Computed values

reaction Ru(C2H5)Cp(CO)2* + O* → Ru(cyclo[CCHCHCHCH])(C2H5)(CO)2* + OH* on Ru(0001) precovered with 5.0 O per nm², 1.59 nm² cell / harmonic transition-state theory on RPBE//rev-vdW-DF2 (remark: may be too fast, as any rise to the separated fragments isn't counted) / log10 of the forward rate constant in site⁻¹ s⁻¹ at 200 °C and unit coverages: 2.6 / log10 of the forward rate constant in site⁻¹ s⁻¹ at 300 °C and unit coverages: 4.3 / log10 of the forward rate constant in site⁻¹ s⁻¹ at 400 °C and unit coverages: 5.5
the reaction MoO2Br2* → MoOBr2* + O* on Mo(110) precovered with 10.7 Si per nm², 1.12 nm² cell / harmonic transition-state theory on r²SCAN+rVV10//rev-vdW-DF2 (remark: the same calculation in rev-vdW-DF2 missed its lab check on clean surfaces' barriers; an adsorbed state may be short-lived; the barrier may be far too high, as the path may not begin at the reactant's lowest pose; only an estimate, as no saddle converged; may be too fast, as any rise to the separated fragments isn't counted) / log10 of the forward rate constant in s⁻¹ at 200 °C: 2.7 / log10 of the forward rate constant in s⁻¹ at 300 °C: 4.4 / log10 of the forward rate constant in s⁻¹ at 400 °C: 5.6
the reaction MeCpH* → (MeCp)* + H* on Rh(111), MeCpH: 1-methylcyclopentadiene / harmonic transition-state theory on r²SCAN+rVV10//rev-vdW-DF2 (remark: the same calculation in rev-vdW-DF2 missed its lab check on barriers; the slab's lower magnetic state isn't used) / log10 of the forward rate constant in s⁻¹ at 200 °C: 11.1 / log10 of the forward rate constant in s⁻¹ at 300 °C: 11.5 / log10 of the forward rate constant in s⁻¹ at 400 °C: 11.7 / base-10 logarithm of the per-site reverse rate constant in s⁻¹ at 300 °C and unit coverages: 4.7 / log10 of the reactive uptake coefficient per gas-surface collision at T = 300 °C: 0.0
Langmuir–Hinshelwood step cyclo[CCHCHCHCHCH](a) + O(a) → cyclo[CCCHCHCHCH](a) + OH(a) over Ir(111) / harmonic transition-state theory on optB88-vdW//rev-vdW-DF2 (remark: the same calculation in rev-vdW-DF2 missed its lab check on barriers) / log10 of the forward rate constant in site⁻¹ s⁻¹ at 200 °C and unit coverages: -2.3 / log10 of the forward rate constant in site⁻¹ s⁻¹ at 300 °C and unit coverages: 0.5 / log10 of the forward rate constant in site⁻¹ s⁻¹ at 400 °C and unit coverages: 2.5 / base-10 logarithm of the per-site reverse rate constant in s⁻¹ at 300 °C and unit coverages: 2.1